Task: estimate the PBEsol result for the Σ11 (441)/(-2-25)[1-10] asymmetric tilt grain boundary in rock-salt TiN (remark: not checked against measurements).
Answer: grain boundary energy 2.693 J/m²

Q: What does r2SCAN+rVV10 give for polar orthorhombic (Pca21) ZrO2 with La on 6.25% of the cation sites and compensating vacancies on 1.56% of the O sites ((001) film at +3% biaxial strain, one quasi-random Zr30La2O63 cell, single domain, axis 1 the long one and 3 along the polarization as counted from fluorite) (remark: not checked against measurements)?
A: The elastic constant C11 is 116 GPa, the elastic constant C22 is 301 GPa, the elastic constant C33 is 302 GPa, the elastic constant C23 is 91 GPa, the elastic constant C13 is 35 GPa and the elastic constant C12 is 13 GPa.

Q: What does transition-state theory on ωB97M-V//r2SCAN+rVV10 give for the reaction O-H* + AlMe3 → O-AlMe2* + CH4 (AlMe3 = trimethylaluminium) at a full inhibitor layer of bis(dimethylamino)dimethylsilane (bound by SiMe2(NMe2)2 + H* → SiC4H12N* + C2H7N; 2.1 per nm²), less one molecule per cell, on amorphous SiO2 surface bearing 4.1 OH groups per nm² (in-plane cell area 1.45 nm², pressure of the gas 10 Pa) (remark: not checked against measurements; one patch of a glass that a learned potential made; the reference layer relaxed to a lower form; the slab has a lower form; with estimated vibrations)?
A: The log10 of the net rate per site in s⁻¹, ignoring competing reactions (150 °C) is 2.6, the log10 of the net rate per site in s⁻¹, ignoring competing reactions (250 °C) is 2.4 and the log10 of the net rate per site in s⁻¹, ignoring competing reactions (350 °C) is 1.9.

Task: estimate the ωB97M-V//ωB97X-D3(BJ) result for the gas-phase dissociative ionization e⁻ + AlMe2(OPh) → AlMe2 + OPh⁺ + 2 e⁻ (remark: not checked against measurements).
Answer: thermochemical threshold energy at 0 K 13.00 eV